First-principles data

1.56 at.% Ge-substituted Si (Fd-3m, impurity density 7.7×10²⁰ cm⁻³), regularly spaced neutral dopants, constrained to the pristine r2SCAN cell, no SO coupling
functional: TASK on r2SCAN geometries
remark: not checked against measurements
band velocity relative to the undoped band's (corrected for the array's band folding, conduction band, at the level that one electron per dopant would reach): 1
spectral weight kept by the unfolded band (conduction band, at the level that one electron per dopant would reach): 98 %
share of the band on Ge (conduction band, at the level that one electron per dopant would reach): 2.0 %
share of the band on the replaced atom before doping (conduction band, at the level that one electron per dopant would reach): 1.6 %

1.85 at.% Sn-substituted Ge (Fd-3m, impurity density 8.1×10²⁰ cm⁻³), periodic dopants in charge state q = 0, undoped lattice parameters from r2SCAN, w/o SOC, CB edge taken as Ec(L)
functional: HSE06 on r2SCAN geometries
remark: not checked against measurements
band velocity relative to the undoped band's (corrected for the array's band folding, conduction band, at the level that one electron per dopant would reach): 1
spectral weight kept by the unfolded band (conduction band, at the level that one electron per dopant would reach): 99 %
share of the band on Sn (conduction band, at the level that one electron per dopant would reach): 1.6 %
share of the band on the replaced atom before doping (conduction band, at the level that one electron per dopant would reach): 1.9 %

phosphorus-doped 3C-SiC (F-43m) with [P_C] = 4.5×10²⁰ cm⁻³ (0.926% of that sublattice), regularly spaced neutral dopants, constrained to the pristine r2SCAN cell, no SO coupling
functional: r²SCAN
remark: not checked against measurements
band velocity relative to the undoped band's (corrected for the array's band folding, at the Fermi surface): 1
spectral weight kept by the unfolded band (at the Fermi surface): 95 %
share of the band on P (at the Fermi surface): 1.4 %
share of the band on the replaced atom before doping (at the Fermi surface): 0.3 %

Ge (Fd-3m) with Sn on 3.12% of the Ge sites (1.4×10²¹ cm⁻³), periodic array of neutral dopants, at the undoped r2SCAN lattice, no spin-orbit coupling, conduction band edge taken at L
functional: HSE06 on r2SCAN geometries
remark: not checked against measurements
band velocity relative to the undoped band's (corrected for the array's band folding, conduction band, at the level that one electron per dopant would reach): 1
spectral weight kept by the unfolded band (conduction band, at the level that one electron per dopant would reach): 98 %
share of the band on Sn (conduction band, at the level that one electron per dopant would reach): 2.9 %
share of the band on the replaced atom before doping (conduction band, at the level that one electron per dopant would reach): 3.1 %

4H-SiC (space group P6₃mc) in which B replaces 2.78% of the Si atoms (1.3×10²¹ cm⁻³), charge-neutral periodic doping, hexagonal site bonded to 4 carbon atoms, cell fixed to the undoped r2SCAN lattice, dopant site symmetry 3m, no spin-orbit interaction
functional: HSE06 on r2SCAN geometries
remark: not checked against measurements; another form is close in energy, and other methods may prefer it
band velocity relative to the undoped band's (corrected for the array's band folding, at the Fermi surface): 1.07
spectral weight kept by the unfolded band (at the Fermi surface): 89 %
share of the band on B (at the Fermi surface): 2.1 %
share of the band on the replaced atom before doping (at the Fermi surface): 0.7 %

β-Ga₂O₃ (C2/m) with 4.17% Hf occupancy of the Ga sublattice (N_Hf = 1.6×10²¹ cm⁻³), charge-neutral periodic doping, site bonded to 6 oxygen atoms, cell fixed to the undoped r2SCAN lattice, dopant site symmetry m, no spin-orbit interaction
functional: LAK on r2SCAN geometries
remark: not checked against measurements
band velocity relative to the undoped band's (corrected for the array's band folding, at the Fermi surface): 0.99
spectral weight kept by the unfolded band (at the Fermi surface): 97 %
share of the band on Hf (at the Fermi surface): 0.8 %
share of the band on the replaced atom before doping (at the Fermi surface): 2.1 %

ZnO (P63mc) with Mo on 2.08% of the Zn sites (8.8×10²⁰ cm⁻³), periodic array of neutral dopants, at the undoped r2SCAN lattice, no spin-orbit coupling
functional: TASK on r2SCAN geometries
remark: not checked against measurements
band velocity relative to the undoped band's (corrected for the array's band folding, at the Fermi surface): 0.95
spectral weight kept by the unfolded band (at the Fermi surface): 92 %
share of the band on Mo (at the Fermi surface): 3.4 %
share of the band on the replaced atom before doping (at the Fermi surface): 0.9 %

bulk GaAs (F-43m) in which Bi substitutes for 6.25% of the As (N_Bi = 1.4×10²¹ cm⁻³), regularly spaced neutral dopants, constrained to the pristine r2SCAN cell, no SO coupling
functional: HSE06 on r2SCAN geometries
remark: not checked against measurements
band velocity relative to the undoped band's (corrected for the array's band folding, conduction band, at the level that one electron per dopant would reach): 1.02
spectral weight kept by the unfolded band (conduction band, at the level that one electron per dopant would reach): 96 %
share of the band on Bi (conduction band, at the level that one electron per dopant would reach): 2.2 %
share of the band on the replaced atom before doping (conduction band, at the level that one electron per dopant would reach): 2.4 %

InP (F-43m) with S on 3.7% of the P sites (7.3×10²⁰ cm⁻³), periodic array of neutral dopants, at the undoped r2SCAN+rVV10 lattice, no spin-orbit coupling
functional: HSE06 on r2SCAN geometries
remark: not checked against measurements
band velocity relative to the undoped band's (corrected for the array's band folding, at the Fermi surface): 0.98
spectral weight kept by the unfolded band (at the Fermi surface): 94 %
share of the band on S (at the Fermi surface): 4.9 %
share of the band on the replaced atom before doping (at the Fermi surface): 1.5 %

3C polytype of SiC (F-43m) with nitrogen substituting for 3.12% of the silicon at a dopant density of 1.5×10²¹ cm⁻³, periodic doping, neutral charge state, lattice vectors held at pristine r2SCAN values, 3m symmetry at the dopant, SOC off
functional: TASK on r2SCAN geometries
remark: not checked against measurements
band velocity relative to the undoped band's (corrected for the array's band folding, conduction band, at the level that one electron per dopant would reach): 0.91
spectral weight kept by the unfolded band (conduction band, at the level that one electron per dopant would reach): 79 %
share of the band on N (conduction band, at the level that one electron per dopant would reach): 5.7 %
share of the band on the replaced atom before doping (conduction band, at the level that one electron per dopant would reach): 2.3 %

0.781 at.% As-substituted Ge (Fd-3m, impurity density 3.4×10²⁰ cm⁻³), periodic dopants in charge state q = 0, undoped lattice parameters from r2SCAN, w/o SOC, CB edge taken as Ec(L)
functional: TASK on r2SCAN geometries
remark: not checked against measurements
band velocity relative to the undoped band's (corrected for the array's band folding, at the Fermi surface): 1.03
spectral weight kept by the unfolded band (at the Fermi surface): 95 %
share of the band on As (at the Fermi surface): 5.1 %
share of the band on the replaced atom before doping (at the Fermi surface): 0.8 %

2H-MoSe₂ (P63/mmc) with a substitutional Ta_Mo density of 6.7×10²⁰ cm⁻³ (4.17% of the Mo sublattice), layered bulk crystal, periodic neutral dopants, pristine r2SCAN+rVV10 cell, no SOC
functional: r2SCAN on r2SCAN+rVV10 geometries
remark: not checked against measurements
band velocity relative to the undoped band's (corrected for the array's band folding, at the Fermi surface): 0.93
spectral weight kept by the unfolded band (at the Fermi surface): 79 %
share of the band on Ta (at the Fermi surface): 5.4 %
share of the band on the replaced atom before doping (at the Fermi surface): 3.2 %